formula & symmetry & functional & enthalpy of formation [eV/atom] \\
\hline
TlRaO$_3$ & I4/mcm, #140 & r²SCAN & -1.44 \\
Ag$_3$AsSe$_4$ & I$\bar{4}$2m, #121 & r²SCAN & -0.10 \\